RPBE run on monoclinic Pd6Au2Al(310) in C2/m finished: non-dissociative O2 adsorption energy with the RPBE functional = -0.65 eV
RPBE run on orthorhombic Pd4Ag3(110) in Immm finished: non-dissociative O2 adsorption energy with the RPBE functional = -0.36 eV
RPBE run on Pd5B2 in C2/c, (100) surface finished: non-dissociative O2 adsorption energy with the RPBE functional = -1.04 eV
RPBE run on tetragonal Mn2Pd3(105) in I4/mmm finished: non-dissociative O2 adsorption energy with the RPBE functional = -1.39 eV
RPBE run on orthorhombic BaPd2Zn2(111) in Fddd finished: non-dissociative O2 adsorption energy with the RPBE functional = -2.40 eV
RPBE run on Pd7B3 in P63mc, (10-10) surface finished: non-dissociative O2 adsorption energy with the RPBE functional = -1.20 eV
RPBE run on Ca2Pt7InAs3 in I-4m2, (116) surface finished: non-dissociative O2 adsorption energy with the RPBE functional = -1.04 eV
RPBE run on monoclinic Ag5Au5Zn2(311) in C2/m finished: non-dissociative O2 adsorption energy with the RPBE functional = -0.31 eV
RPBE run on triclinic Pd13B2(103) in P-1 finished: non-dissociative O2 adsorption energy with the RPBE functional = -0.75 eV
RPBE run on Mn11Pd21 in P4/mmm, (111) surface finished: non-dissociative O2 adsorption energy with the RPBE functional = -1.47 eV
RPBE run on trigonal Pt2Ga3(01-11) in P-3m1 finished: non-dissociative O2 adsorption energy with the RPBE functional = -0.47 eV
RPBE run on B2 ScCu(110) in Pm-3m finished: non-dissociative O2 adsorption energy with the RPBE functional = -4.02 eV